Calculated properties

SnScSbTe4, 2D sheet by PBEsol → ionization energy 5.1 eV